First-principles data

Mg2Ni3Be in R-3m by DFT-r2SCAN -> electrical resistivity due to phonon scattering at 300 K in the direction of highest conductivity, calculated with r²SCAN 6.57 uOhm cm, resistivity anisotropy ρ_max/ρ_min (r2SCAN) 2.72, phonon-limited resistivity at 77 K from the Ziman formula (r2SCAN) 1.17 uOhm cm, phonon-limited temperature coefficient of resistivity α (300 K) 0.40 % per K, Drude mean free time of electrons at 300 K from the r2SCAN functional 20.1 fs, ħω_p (r²SCAN) 4.63 eV
lithium iron dioxide in Fd-3m by DFT-HSE06 -> E_f -1.90 eV/atom [measured: LiFeO2 (cubic, Fm-3m): formation enthalpy -769 kJ/mol (298 K)]